First-principles data

[DFT (r2SCAN)] InGaZnO4 in a low-density amorphous state at 5.24 g/cm³, In atom (neighbours O at 2.07, 2.07, 2.11, 2.12 and 2.32 Å; nearest metal Zn at 2.96 Å; 5.73 Å from the defect) at an O vacancy holding one H (charge 0; as H on metal; the missing O was bonded to 2 In and 2 Zn; nearest metals In at 2.1 Å, Zn at 2.4 Å, In at 2.4 Å, Zn at 2.6 Å and Ga at 4.1 Å) (remark: a learned potential made the glass; this form is never the stable one in HSE06): spin-up minus spin-down s-electron count in the atomic PAW sphere = 0.003 electrons, p contribution to the atom's net spin in its projector augmented-wave (PAW) sphere = 0.001 electrons, n_d↑ − n_d↓ in the atom's PAW sphere = 0.001 electrons